Formula; System; Theory; Remark; log10 of the frequency factor for reaction of the adsorbed molecule in s⁻¹ at 250 °C; lg(k/s⁻¹) for the reaction starting from the adsorbed state, 250 °C
amorphous SiO2 with 4.1 OH per nm²; "reaction Mo(CO)6 → Mo(CO)5* + CO at a full inhibitor layer of butanoic acid (bound by nPrCOOH + OH* → C4H7O2* + H2O; 3.4 per nm²), less one molecule per cell,, 1.45 nm² cell, gas at 10 Pa"; transition-state theory on r²SCAN+rVV10; "not checked against measurements; one patch of a glass that a learned potential made; the slab has a lower form; with estimated vibrations"; 12.2; -0.2
a-Si₃N₄ with 4.3 NH₂/nm² and 4.3 NH/nm²; "reaction Hhfac → hfac* + H* (by O-H scission, opening one of the surface's Si-N bonds; Hhfac = hexafluoroacetylacetone (enol)), 1.16 nm² periodic slab, gas held at 10 Pa"; transition-state theory on r²SCAN+rVV10; "this method missed its lab check on sticking probabilities; its edge-sharing tetrahedra may be unusually reactive; one patch of a glass that a learned potential made; the slab has a lower form; with estimated vibrations"; 12.8; 10.9
bare Ru(0001); "reaction PhSH → S* + C6H5* + H* (in which further bonds part too; PhSH = benzenethiol), 1.01 nm² cell, gas at 10 Pa"; transition-state theory on r²SCAN+rVV10; "this method missed its lab check on sticking probabilities; with estimated vibrations"; 12.5; 6.4
clean (100)-oriented TiN surface; "reaction Ru(dmbd)(CO)3 → RuC9H10O3* (in which its C bonds to the surface's N; Ru(dmbd)(CO)3 = tricarbonyl(2,3-dimethylbutadiene)ruthenium), 1.16 nm² periodic slab, gas held at 10 Pa"; transition-state theory on r²SCAN+rVV10; this method missed its lab check on sticking probabilities; 13.1; 6.4